First-principles data

1. Li4PaS4 in C2/m: r2SCAN electron DOS mass mde 13 m_0, conduction-band effective DOS at room temperature 1.2e+21 cm^-3, energy separation to the next conduction band of the same spin 0.19 eV, valence band DOS mass 25 m_0, VB effective density of states at room temperature 3.1e+21 cm^-3, splitting between the top valence band and the next same-spin band 2.19 eV
2. LiAc4Ti3O12 in P-1: r2SCAN+U electron DOS mass mde 3.5 m_0, conduction-band effective DOS at room temperature 1.6e+20 cm^-3, energy separation to the next conduction band of the same spin 0.03 eV, hole mass 4.9 m_0, valence band DOS mass 7.0 m_0, VB effective density of states at room temperature 4.7e+20 cm^-3
3. FrPaF6 in R-3: r2SCAN electron DOS mass mde 48 m_0, conduction-band effective DOS at room temperature 8.3e+21 cm^-3, spacing of the two lowest CBs 0.54 eV, hole mass 3.2 m_0, valence band DOS mass 6.2 m_0, VB effective density of states at room temperature 3.9e+20 cm^-3
4. ZnScVO4 in C2/m: r2SCAN+U electron DOS mass mde 2.1 m_0, conduction-band effective DOS at room temperature 7.6e+19 cm^-3, energy separation to the next conduction band of the same spin 0.03 eV, hole mass 6.8 m_0, valence band DOS mass 7.8 m_0, VB effective density of states at room temperature 5.5e+20 cm^-3
5. Fe2Ti3Sn(PO4)6 in P1: r2SCAN+U electron DOS mass mde 13 m_0, conduction-band effective DOS at room temperature 1.2e+21 cm^-3, energy separation to the next conduction band of the same spin 0.25 eV, energy separation to the opposite-spin conduction band minimum 0.34 eV, hole mass 43 m_0, valence band DOS mass 12 m_0
6. La3CoInS7 in P63: r2SCAN electron DOS mass mde 7.7 m_0, conduction-band effective DOS at room temperature 5.4e+20 cm^-3, energy separation to the next conduction band of the same spin 0.20 eV, hole mass 8.0 m_0, valence band DOS mass 4.5 m_0, VB effective density of states at room temperature 2.4e+20 cm^-3
7. MgI2·8H2O in Cmce: r2SCAN+rVV10 electron DOS mass mde 0.41 m_0, conduction-band effective DOS at room temperature 6.5e+18 cm^-3, spacing of the two lowest CBs 1.48 eV, hole mass 2.9 m_0, valence band DOS mass 2.9 m_0, VB effective density of states at room temperature 1.2e+20 cm^-3
8. CdMnCl4 in R-3m: r2SCAN+U+rVV10 electron DOS mass mde 0.29 m_0, conduction-band effective DOS at room temperature 3.9e+18 cm^-3, energy separation to the next conduction band of the same spin 1.32 eV, energy separation to the opposite-spin conduction band minimum 0.11 eV, hole mass 3.1 m_0, valence band DOS mass 4.0 m_0
9. Cu2NiTeO6 in I212121: r2SCAN+U electron DOS mass mde 4.0 m_0, conduction-band effective DOS at room temperature 2e+20 cm^-3, energy separation to the next conduction band of the same spin 0.06 eV, energy separation to the opposite-spin conduction band minimum 0.07 eV, hole mass 8.0 m_0, valence band DOS mass 5.1 m_0
10. CsK2Cd2Cl7 in I4/mmm: r2SCAN+rVV10 electron DOS mass mde 0.55 m_0, conduction-band effective DOS at room temperature 1e+19 cm^-3, spacing of the two lowest CBs 1.14 eV, hole mass 2.2 m_0, valence band DOS mass 11 m_0, VB effective density of states at room temperature 9.7e+20 cm^-3
11. C10H14Br2ClN in P-1: r2SCAN+rVV10 electron DOS mass mde 4.8 m_0, conduction-band effective DOS at room temperature 2.7e+20 cm^-3, spacing of the two lowest CBs 0.01 eV, hole mass 4.0 m_0, valence band DOS mass 6.6 m_0, VB effective density of states at room temperature 4.3e+20 cm^-3
12. C18H8F2S2 in P21/c: r2SCAN+rVV10 electron DOS mass mde 4.2 m_0, conduction-band effective DOS at room temperature 2.2e+20 cm^-3, spacing of the two lowest CBs 0.00 eV, hole mass 5.1 m_0, valence band DOS mass 3.9 m_0, VB effective density of states at room temperature 1.9e+20 cm^-3
13. tetragonal scheelite BiVO4: r2SCAN electron DOS mass mde 4.5 m_0, conduction-band effective DOS at room temperature 2.4e+20 cm^-3, spacing of the two lowest CBs 0.34 eV, hole mass 1.3 m_0, valence band DOS mass 4.5 m_0, VB effective density of states at room temperature 2.4e+20 cm^-3
14. N2BrCl in C2/c: r2SCAN+rVV10 electron DOS mass mde 15 m_0, conduction-band effective DOS at room temperature 1.5e+21 cm^-3, spacing of the two lowest CBs 0.01 eV, hole mass 1.8 m_0, valence band DOS mass 3.3 m_0, VB effective density of states at room temperature 1.5e+20 cm^-3
15. LaMnInSe3 in P21/m: r2SCAN+rVV10 electron DOS mass mde 3.5 m_0, conduction-band effective DOS at room temperature 1.7e+20 cm^-3, energy separation to the next conduction band of the same spin 0.00 eV, hole mass 0.89 m_0, valence band DOS mass 0.84 m_0, VB effective density of states at room temperature 1.9e+19 cm^-3
16. NaCrCl4 in C2/c: r2SCAN+U+rVV10 electron DOS mass mde 11 m_0, conduction-band effective DOS at room temperature 9.4e+20 cm^-3, energy separation to the next conduction band of the same spin 0.00 eV, energy separation to the opposite-spin conduction band minimum 1.11 eV, hole mass 3.2 m_0, valence band DOS mass 1.9 m_0
17. C12H12N2 in P-1: r2SCAN+rVV10 electron DOS mass mde 3.6 m_0, conduction-band effective DOS at room temperature 1.7e+20 cm^-3, spacing of the two lowest CBs 0.06 eV, hole mass 11 m_0, valence band DOS mass 12 m_0, VB effective density of states at room temperature 1.1e+21 cm^-3
18. Cs2MnSe2 in Ibam: r2SCAN+rVV10 electron DOS mass mde 0.40 m_0, conduction-band effective DOS at room temperature 6.3e+18 cm^-3, energy separation to the next conduction band of the same spin 0.35 eV, hole mass 5.9 m_0, valence band DOS mass 7.6 m_0, VB effective density of states at room temperature 5.3e+20 cm^-3
19. Ca2SeS in R-3m: r2SCAN electron DOS mass mde 1.1 m_0, conduction-band effective DOS at room temperature 2.7e+19 cm^-3, spacing of the two lowest CBs 2.54 eV, hole mass 0.78 m_0, valence band DOS mass 1.2 m_0, VB effective density of states at room temperature 3.4e+19 cm^-3
20. Rb3Ba2PuO6 in C2/m: r2SCAN electron DOS mass mde 26 m_0, conduction-band effective DOS at room temperature 3.3e+21 cm^-3, energy separation to the next conduction band of the same spin 0.41 eV, hole mass 8.6 m_0, valence band DOS mass 8.3 m_0, VB effective density of states at room temperature 6e+20 cm^-3
21. KSrPSe4 in P21/m: r2SCAN+rVV10 electron DOS mass mde 0.85 m_0, conduction-band effective DOS at room temperature 2e+19 cm^-3, spacing of the two lowest CBs 0.33 eV, hole mass 0.91 m_0, valence band DOS mass 3.1 m_0, VB effective density of states at room temperature 1.4e+20 cm^-3
22. FrNaCl2 in P4/nmm: r2SCAN+rVV10 electron DOS mass mde 0.37 m_0, conduction-band effective DOS at room temperature 5.7e+18 cm^-3, spacing of the two lowest CBs 0.98 eV, hole mass 2.5 m_0, valence band DOS mass 12 m_0, VB effective density of states at room temperature 1.1e+21 cm^-3
23. CoIrF6 in R-3: r2SCAN+U electron DOS mass mde 18 m_0, conduction-band effective DOS at room temperature 1.9e+21 cm^-3, energy separation to the next conduction band of the same spin 2.31 eV, hole mass 16 m_0, valence band DOS mass 17 m_0, VB effective density of states at room temperature 1.8e+21 cm^-3
24. BiHP4O12 in P-1: r2SCAN electron DOS mass mde 3.5 m_0, conduction-band effective DOS at room temperature 1.6e+20 cm^-3, spacing of the two lowest CBs 0.08 eV, hole mass 18 m_0, valence band DOS mass 15 m_0, VB effective density of states at room temperature 1.5e+21 cm^-3
25. Cs5TaO4Cl2 in Amm2: r2SCAN+rVV10 electron DOS mass mde 0.47 m_0, conduction-band effective DOS at room temperature 8e+18 cm^-3, spacing of the two lowest CBs 0.86 eV, hole mass 8.3 m_0, valence band DOS mass 14 m_0, VB effective density of states at room temperature 1.3e+21 cm^-3
26. MgFe2O2(BO3) in Pbam: r2SCAN+U electron DOS mass mde 20 m_0, conduction-band effective DOS at room temperature 2.3e+21 cm^-3, energy separation to the next conduction band of the same spin 0.00 eV, hole mass 26 m_0, valence band DOS mass 15 m_0, VB effective density of states at room temperature 1.5e+21 cm^-3
27. Ca3Ti2Si4O14 in C2/c: r2SCAN+U electron DOS mass mde 4.6 m_0, conduction-band effective DOS at room temperature 2.5e+20 cm^-3, energy separation to the next conduction band of the same spin 0.12 eV, energy separation to the opposite-spin conduction band minimum 0.59 eV, hole mass 6.5 m_0, valence band DOS mass 6.1 m_0
28. Tl2B4O7 in P-1: r2SCAN electron DOS mass mde 6.1 m_0, conduction-band effective DOS at room temperature 3.8e+20 cm^-3, spacing of the two lowest CBs 0.01 eV, hole mass 3.0 m_0, valence band DOS mass 2.8 m_0, VB effective density of states at room temperature 1.2e+20 cm^-3
29. CaScPuO6 in P-31c: r2SCAN electron DOS mass mde 13 m_0, conduction-band effective DOS at room temperature 1.1e+21 cm^-3, energy separation to the next conduction band of the same spin 0.00 eV, energy separation to the opposite-spin conduction band minimum 0.15 eV, hole mass 3.9 m_0, valence band DOS mass 2.6 m_0
30. Ti3Pd4Sb4 in I-42m: r2SCAN electron DOS mass mde 3.6 m_0, conduction-band effective DOS at room temperature 1.7e+20 cm^-3, spacing of the two lowest CBs 0.00 eV, hole mass 0.94 m_0, valence band DOS mass 2.8 m_0, VB effective density of states at room temperature 1.2e+20 cm^-3
31. CsNaSrCl4 in P21/m: r2SCAN+rVV10 electron DOS mass mde 0.46 m_0, conduction-band effective DOS at room temperature 7.9e+18 cm^-3, spacing of the two lowest CBs 1.15 eV, hole mass 3.3 m_0, valence band DOS mass 6.6 m_0, VB effective density of states at room temperature 4.3e+20 cm^-3
32. Cs3Er2I9 in P63/mmc: r2SCAN+rVV10 electron DOS mass mde 0.78 m_0, conduction-band effective DOS at room temperature 1.7e+19 cm^-3, spacing of the two lowest CBs 0.00 eV, hole mass 1.8 m_0, valence band DOS mass 2.0 m_0, VB effective density of states at room temperature 7e+19 cm^-3